Simulation summary

r²SCAN+rVV10 gives C12H8Br2CoN4 (Pnnm) a volumetric mass density of 2.09 g/cc.
r²SCAN gives SrRhIn₂Al₂ (No. 51) a N(E<sub>F</sub>) of 0.22 per eV per atom.